First-principles data

According to DFT-PBEsol, orthorhombic AgGaOS [#25] (-3.6% (010) biaxial strain) has a cell parameter a of 3.152 angstrom, a b-axis lattice constant of 3.775 angstrom, a c of 5.474 angstrom, a crystallographic density D$_x$ of 5.753 g cm⁻³, a mean nearest-neighbour (NN) spacing of 2.074 angstrom and a d$_{min}$(S–first shell) of 2.271 angstrom.
At the r²SCAN+D3(BJ) level, monoclinic LiPSe$_2$ [#12] shows a Debye temperature from elastic constants of 247.6 K.